First-principles data

An O atom (bonded to 1 Ga and 2 Zn; 1.99 Å from the defect) at an O vacancy holding two H (charge +2; as one H on metal and a hydroxyl; the missing O was bonded to 2 In, 1 Ga and 1 Zn; nearest metals Ga at 1.7 Å, Zn at 2.2 Å, In at 2.3 Å, In at 2.3 Å and In at 3.7 Å) in amorphous InGaZnO4 quenched at 270 K/ps was studied in r2SCAN (remark: such values missed their lab check; a learned potential made the glass), where its oxygen-17 quadrupolar coupling C_Q equals 4.52 MHz and its EFG tensor asymmetry equals 0.73.